formula & space group & system & functional & density of states within about 0.2 eV of the Fermi level [states/eV per atom] \\
\hline
(100)-oriented W4Ta surface & I4/m, tetragonal & 7.1-Å-thick slab & LDA & 0.829 \\